{"compound": "Sc2PBi", "space_group": "#194", "method": "OFR2", "electronic density of states near the Fermi level (within about 0.2 eV) [states/eV per atom]": 0.475}
{"compound": "intermetallic TiPtAl2", "space_group": "#225", "method": "PBEsol", "ΔH_f [eV per atom]": -0.62}
{"compound": "Ga2Al2PN3", "space_group": "#160", "method": "HSE06", "electronic density of states near the Fermi level (within about 0.2 eV) [states/eV per atom]": 0.064}
{"compound": "CsLiSO4 (lithium caesium sulphate)", "space_group": "#216", "method": "WC", "remark": "doubtful: it includes the strain energy of another functional's geometry", "ΔH_f [eV per atom]": -1.94}
{"compound": "LaScIn2N4", "space_group": "C2/m", "system": "on the lattice of YScIn2N4", "method": "PBEsol", "calculated min. direct gap [eV]": 1.716}
{"compound": "indium gallium aluminum antimonide (InGa5Al2Sb8)", "space_group": "#160", "method": "PET-OMAD-S (machine-learned potential)", "remark": "without LO-TO splitting", "highest Γ-point phonon frequency [cm-1]": 317}
{"compound": "Co2P2O7", "space_group": "C2/m", "method": "PBEsol", "maximum atom-resolved spin moment [μ_B]": 2.567}
{"compound": "intermetallic CrCu3", "space_group": "#221", "method": "r²SCAN", "remark": "not the ground state", "ΔH_f [eV per atom]": 0.16}
{"compound": "Ag2GeSeTe2", "space_group": "#36", "method": "PET-OMat-S (machine-learned potential)", "bulk elastic modulus [GPa]": 41}
{"compound": "intermetallic NbVTa2", "space_group": "#225", "system": "on the lattice of NbVMo2", "method": "r²SCAN", "ρ(300 K) [uOhm cm]": 16.8}
{"compound": "silver rhodium sulfide (AgRhS2)", "space_group": "#164", "method": "LDA", "remark": "doubtful: it includes the strain energy of another functional's geometry", "ΔH_f [eV per atom]": -0.35}
{"compound": "intermetallic NiCu4Sn", "space_group": "#216", "system": "on the lattice of AuCu4Sn", "method": "PBEsol", "electronic density of states near the Fermi level (within about 0.2 eV) [states/eV per atom]": 0.609}
{"compound": "intermetallic PdNi2Ga", "space_group": "#123", "system": "+1.6% biaxial strain in the (110) plane, other dimensions held", "method": "PBEsol", "magnetic moment [μ_B/atom]": 0.19}
{"compound": "intermetallic Ni3In2Au", "space_group": "#191", "method": "MACE-MPA-0 (machine-learned potential)", "lowest zone-center optical phonon frequency (negative if imaginary) [cm-1]": 15.64}
{"compound": "Ga2Al2N3As", "space_group": "#156", "system": "+2% biaxial strain in the (0001) plane", "method": "r²SCAN", "remark": "without LO-TO splitting", "highest Γ-point phonon frequency [cm-1]": 714}
{"compound": "intermetallic Ta10ZrV", "space_group": "#12", "method": "r²SCAN+rVV10", "volume [Å^3/atom]": 17.8}